Calculated properties

Within DFT (LDA), karelianite (V2O3) is found to have a density of states within about 0.4 eV of the Fermi level of 0.826 states/eV per atom, a spin polarisation near the Fermi level of 46.82 % and a largest spin moment on one atom of 1.104 μB. In experiments on it, the ordered moment is 1.2 μB (for V). Within DFT-PBEsol, a Ga atom occupying a Cd lattice site in Y2CdGe2 (P4/mbm) (on 1 of 6 sublattice sites) is found to have a density of states within about 0.4 eV of the Fermi level of 0.310 states/eV per atom. A Sn atom occupying a Ga lattice site in TlSe-type InGaSe2 (I4/mcm) (on 1 of 8 sublattice sites) was studied in AM05, where its density of states within about 0.4 eV of the Fermi level equals 0.081 states/eV per atom. Within r²SCAN+rVV10, a neutral vacancy on the C sublattice in Nb2InC MAX phase (32-atom simulation cell) is found to have a density of states within about 0.4 eV of the Fermi level of 0.457 states/eV per atom. Within AM05, a neutral Ti antisite on the Cu site in TiRhPdCu (Pmmm) (32-atom simulation cell) is found to have a density of states within about 0.4 eV of the Fermi level of 0.587 states/eV per atom. Within r²SCAN+rVV10, Fe substituting for Al in YIrAl4Si2 (P4/mmm) (1 in 16) is found to have a density of states within about 0.4 eV of the Fermi level of 0.265 states/eV per atom, a spin polarisation near the Fermi level of -1.45 %, a net spin moment of the cell of 2.372 μB and a largest spin moment on one atom of 2.632 μB. A neutral Pd interstitial in Hf2Pd (Fd-3m) (24-atom cell) was studied in SOGGA, where its density of states within about 0.4 eV of the Fermi level equals 1.008 states/eV per atom. Within OFR2, CaAg4Sb (F-43m) is found to have a density of states within about 0.4 eV of the Fermi level of 0.361 states/eV per atom. Au8Cu3 (C2/m) was studied in vdW-DF3-opt1, where its density of states within about 0.4 eV of the Fermi level equals 0.297 states/eV per atom. Within DFT-PBEsol, the neutral Pt self-interstitial in YPtAu2 (I-4m2) (36-atom simulation cell) is found to have a density of states within about 0.4 eV of the Fermi level of 0.348 states/eV per atom. Within rev-vdW-DF2, Lu3Pd4 (R-3) is found to have a density of states within about 0.4 eV of the Fermi level of 0.475 states/eV per atom. Zr10Ga6N (P-31m) was studied in DFT-PBEsol, where its density of states within about 0.4 eV of the Fermi level equals 0.833 states/eV per atom.